compound  space group  case  theory  remark  result
tetragonal YB2C2  I4/mcm, No. 140  -  optB86b-vdW  doubtful: it includes the strain energy of another functional's geometry  formation energy -0.52 eV/atom
Ag2ZnSnS3Te  P1  P substituting for S (site 2 of 2), 1 in 15  SevenNet-l3i5 (machine-learned potential)  -  substitution energy 1.11 eV
orthorhombic FeAl6  Cmcm, No. 63  zinc dopant on an aluminum site (site 2 of 3), sublattice concentration 1/24  HSE  -  density of states within about 0.4 eV of the Fermi level 0.236 states/eV per atom
IrRhAl4  -  film, in (010) orientation,, thickness: approx. 7 Å, indexing: ordered cell, substitution: Ni for outermost Al  r²SCAN  -  density of states within about 0.2 eV of the Fermi level 0.664 states/eV per atom; spin polarisation near the Fermi level -44.03 %; largest spin moment on one atom 0.660 μB
rhombohedral FeCuO3  R-3, No. 148  neutral oxygen vacancy, relative to the pure elements, supercell of 40 atoms  GGA-PBEsol  not the ground state  formation energy 2.43 eV
monoclinic Cd4Zn3SeS6  C2, No. 5  distant dopant pair  GGA-PBEsol  -  interaction energy of the pair (negative for attraction) -0.017 eV
monoclinic Sc3TaNb2C6  C2/m, No. 12  neutral niobium on the scandium site (site 2 of 2), 36-atom simulation cell  LDA  -  density of states within about 0.4 eV of the Fermi level 0.203 states/eV per atom
monoclinic MgCdSSe  Pm, No. 6  chlorine dopant on a sulfur site (next to 3 Cd and 1 Mg), sublattice concentration 1/8  r²SCAN+D4  -  substitution energy 1.08 eV